{"formula": "hydroxylated (101) surface of α-cristobalite SiO2 with 4.9 single silanol groups nm⁻²", "case": "etch step (*NH)2(*O)SiF + HF(g) + H2O(g) → (*NH)(*O)SiF2···*NH2 + H2O(g) (HF adding across the Si-N back bond, with H2O as the proton's relay; NH in place of two of the site's O neighbours), lateral cell area of 1.63 nm²", "xc": "r2SCAN+rVV10", "Bader charge of the reacting Si atom at the transition state [e]": 3.31, "Bader charge of the reacting N atom at the transition state [e]": -1.94, "Bader charge of the reacting F atom at the transition state [e]": -0.82, "Bader charge of the reacting O atom at the transition state [e]": -1.22}